{"formula": "Mo(110) slab, initially bare, with S surface coverage of 14.3 atoms per square nanometre", "case": "lateral cell area of 0.84 nm²", "xc": "r2SCAN+rVV10", "remark": "a rebuilt layer, which a real surface needn't reach; from a provisional projection", "⟨ICOHP⟩ of S–Mo bonds, added S bound to 4 Mo [eV]": -2.66, "mean S-Mo bond order (ICOBI) for added S bonded to 4 Mo": 0.46}